Simulation summary

- InYN₂ (P4/mmm), -1% biaxial strain in the (001) plane: GGA-PBE volume 13.8 Å³/atom
- hafnium disulfide, 2D form, +0.75% uniaxial strain in its plane, at right angles to a shortest lattice vector: GGA-PBE electron affinity 5.11 eV